Computed values

| Compound | Case | Functional | Remark | Result |
|---|---|---|---|---|
| F-43m SiGe host with lead incorporated at 1.56% of the silicon lattice positions (3.7×10²⁰ cm⁻³) | ordered alloy, periodic array of neutral dopants, at the undoped r2SCAN lattice, no spin-orbit coupling | HSE06 on r2SCAN geometries | not checked against measurements | undoped-host L-valley offset E_L − E_c 0.427 eV; doping-induced change in the conduction valley offset E_L − E_c -0.010 eV |
| GaSb (F-43m) at 6.25% Mg occupancy of the Ga site (1.1×10²¹ Mg atoms per cm³) | periodic array of neutral dopants, at the undoped r2SCAN+rVV10 lattice, no spin-orbit coupling | TASK on r2SCAN geometries | not checked against measurements | undoped-host L-valley offset E_L − E_c 0.225 eV; doping-induced change in the conduction valley offset E_L − E_c -0.061 eV; E_c(0.81 ΓX) − E_CBM in the undoped host 0.683 eV; change in E_valley − E_c on doping for the conduction valley at k = 0.81 ΓX -0.094 eV |
| SiGe (F-43m) with Se on 6.25% of the Si sites (1.5×10²¹ cm⁻³) | ordered alloy, periodic array of neutral dopants, at the undoped r2SCAN lattice, site symmetry -43m, no spin-orbit coupling | r2SCAN | not checked against measurements; its carriers are neither clearly free nor bound | undoped-host L-valley offset E_L − E_c 0.421 eV |
| F-43m GaP host with zinc incorporated at 1.56% of the gallium lattice positions (3.9×10²⁰ cm⁻³) | periodic array of neutral dopants, at the undoped r2SCAN lattice, no spin-orbit coupling | LAK on r2SCAN geometries | not checked against measurements | undoped-host L-valley offset E_L − E_c 0.229 eV; doping-induced change in the conduction valley offset E_L − E_c -0.004 eV; undoped-host Γ-valley offset E_Γ − E_c 0.660 eV; change with doping in the energy of the zone-centre valley relative to the conduction band edge -0.010 eV |
| F-43m ZnTe host with nitrogen incorporated at 1.56% of the tellurium lattice positions (2.8×10²⁰ cm⁻³) | periodic array of neutral dopants, at the undoped r2SCAN+rVV10 lattice, no spin-orbit coupling | r2SCAN | not checked against measurements | undoped-host L-valley offset E_L − E_c 0.355 eV; doping-induced change in the conduction valley offset E_L − E_c 0.323 eV |
| ZnTe (F-43m) at 6.25% Al occupancy of the Zn site (1.1×10²¹ Al atoms per cm³) | periodic array of neutral dopants, at the undoped r2SCAN+rVV10 lattice, no spin-orbit coupling | HSE06 on r2SCAN geometries | not checked against measurements | undoped-host L-valley offset E_L − E_c 0.398 eV; doping-induced change in the conduction valley offset E_L − E_c 0.004 eV |